Calculated properties

A neutral vacant Ti site in eta-Al2NiTi3O (Ti-rich) was studied in DFT-r2SCAN, where its unrelaxed formation energy E_f equals 2.91 eV and its Δμ_tot equals 0.0 μB. A neutral vacant O site in NaGeTaO5 (No. 15) (8f position, fractional coordinates 0.2, 0.44, 0.91, oxygen-rich environment) was studied in DFT-r2SCAN, where its unrelaxed formation energy E_f equals 5.22 eV and its Δμ_tot equals 0.0 μB. Within DFT-r2SCAN, a neutral vacant Si site in Mg9Si5 (No. 176) (Wyckoff position 4e at (0, 0, 0.1), Si-rich limit) is found to have an unrelaxed formation energy E_f of 1.57 eV and a Δμ_tot of 0.0 μB. A neutral vacant Ru site in RuTaSi (No. 46) (4a position, fractional coordinates 0, 0, 0.33, ruthenium-rich environment) was studied in DFT-r2SCAN, where its unrelaxed formation energy E_f equals 2.21 eV and its Δμ_tot equals 0.0 μB. Within DFT-r2SCAN, a neutral vacant Gd site in LuGdO3 (No. 62) (Gd-rich) (remark: Another defect let the crystal relax to a form that is 4 meV per atom lower, so the crystal is unstable at 0 K, and these numbers are for the undistorted form) is found to have an unrelaxed formation energy E_f of 14.46 eV and a Δμ_tot of 6 μB. Within DFT-r2SCAN, a neutral vacant Ga site in CuAu-ordered AlGaN2 (Ga-rich) is found to have an unrelaxed formation energy E_f of 7.95 eV and a Δμ_tot of 3 μB. A neutral V vacancy in V2AlC MAX phase (P63/mmc) (V-rich) was studied in DFT-r2SCAN, where its unrelaxed formation energy E_f equals 3.95 eV and its Δμ_tot equals 0.0 μB. A neutral vacant Ru site in Ru2B3 (No. 194) (Ru-rich) was studied in DFT-r2SCAN, where its unrelaxed formation energy E_f equals 4.23 eV and its Δμ_tot equals 0.0 μB. Within DFT-r2SCAN, a neutral vacant Sn site in SnAg2BaS4 (No. 23) (Sn-rich) is found to have an unrelaxed formation energy E_f of 5.06 eV and a Δμ_tot of 0.0 μB. Within DFT-r2SCAN, a neutral vacant Al site in AlHf3N (No. 63) (Al-rich) is found to have an unrelaxed formation energy E_f of 3.21 eV. Within DFT-r2SCAN, a neutral vacant Sr site in Al2Au3Sr (No. 62) (Sr-rich) is found to have an unrelaxed formation energy E_f of 3.47 eV. Within DFT-r2SCAN, a neutral vacant Y site in perovskite GaYO3 (Y-rich) is found to have an unrelaxed formation energy E_f of 15.57 eV and a Δμ_tot of 1 μB. Within r²SCAN+U+rVV10, a neutral vacant C site in C3H9F6N3O2V2 (No. 17) (2c position, (x, y, z) = (0, 0.2, 0.25), carbon-rich environment) is found to have an unrelaxed formation energy E_f of 7.94 eV and a Δμ_tot of 0.0 μB. Within DFT-r2SCAN, a neutral vacant In site in In2NiY (No. 63) (In-rich) is found to have an unrelaxed formation energy E_f of 2.44 eV and a Δμ_tot of 0.0 μB. Within DFT-r2SCAN, a neutral Ir vacancy in Ba7Ir6O19 (C2/m) (site 4i at 0.32 0 0.23, Ir-rich) is found to have an unrelaxed formation energy E_f of 3.20 eV. Within DFT-r2SCAN, a neutral vacant Co site in Co5Y8 (No. 14) (Wyckoff position 4e at (0.34, 0.03, 0.22), Co-rich limit) is found to have an unrelaxed formation energy E_f of 0.69 eV and a Δμ_tot of 0.2 μB.